Simulation summary

| Crystal | Symmetry | System | Method | Result |
|---|---|---|---|---|
| Y2GaSi2 | P4/mbm | neutral H interstitial, 30-atom cell, from the pure elements | SevenNet-l3i5 (machine-learned potential) | E$_{f}$ -0.19 eV |
| Sc$_{5}$Al$_{3}$N$_{8}$ | P4mm | - | PBEsol | E$_{form}$ -1.70 eV per atom |
| Ba$_{2}$Al | P$\bar{6}$2m | - | MACE-MPA-0 (machine-learned potential) | bulk modulus K 18 GPa |
| CrAlSe$_{3}$ | Cmc2$_{1}$ | two-dimensional structure, 2L | rVV10 | E$_{vac}$ − E$_{VBM}$ 5.77 eV |